DFT results

## UGe3 [Pm-3m], (111) surface, 7.2 Å film
PBEsol+SOC results
specific surface energy: 1.35 J/m²

## Ca6Mg2N [Fm-3m], (111) surface, 17.7 Å film
WC results
remark: doubtful: it includes the strain energy of another functional's geometry
specific surface energy: 0.57 J/m²

## CsCo2S2 [I4/mmm], (100) surface, 5.6 Å film
PET-OMat-S (machine-learned potential) results
specific surface energy: 0.35 J/m²

## SrCaMgP2(110) slab [Cmc2_1, no. 36], 8.2 Å film
r2SCAN+D3(BJ) results
specific surface energy: 1.31 J/m²

## PtPdZn4(100) slab [C2/m, no. 12], 12.2 Å film
PET-OMat-S (machine-learned potential) results
specific surface energy: 0.81 J/m²

## UPt3 [P63/mmc], (0001) surface, 7.4 Å film
rVV10 results
specific surface energy: 1.58 J/m²

## Y2FeNiGe4(010) slab [Amm2, no. 38], 4.1 Å film
DFT-PBEsol results
remark: doubtful: the cells may differ in a second way, such as a distortion that only some of them made, so their differences needn't come from the stated change
specific surface energy: 1.28 J/m²

## CaPtZn3(110) slab [Cmcm, no. 63], 20.5 Å film
rev-vdW-DF2 results
remark: doubtful: it includes the strain energy of another functional's geometry
specific surface energy: 1.10 J/m²

## Ti4Co3(0001) slab [P6_3/m, no. 176], 10.5 Å film
DFT-r2SCAN results
specific surface energy: 2.34 J/m²

## Ti3Co5Al2(110) slab [P4/mmm, no. 123], 8.2 Å film
DFT-PBEsol results
specific surface energy: 2.01 J/m²

## Cd5S3Te2 [R3m], (11-20) surface, 4.3 Å film
DFT-HSE06 results
specific surface energy: 0.20 J/m²

## Sc2ZrPd3(110) slab [P4/mmm, no. 123], 9.1 Å film
DFT-HSE06 results
remark: doubtful: it includes the strain energy of another functional's geometry
specific surface energy: 1.22 J/m²

## Ti5Ru6As(001) slab [Immm, no. 71], 12.9 Å film
r2SCAN+D3(BJ) results
specific surface energy: 3.38 J/m²

## Mg5Rh6Cu(001) slab [Immm, no. 71], 6.5 Å film
DFT-r2SCAN results
specific surface energy: 1.77 J/m²

## CaAl2Te4(100) slab [P4/nbm, no. 125], 4.0 Å film
GAM results
specific surface energy: 0.14 J/m²

## Ta2Nb2CN3(11-20) slab [P-3m1, no. 164], 4.6 Å film
DFT-PBEsol results
specific surface energy: 2.78 J/m²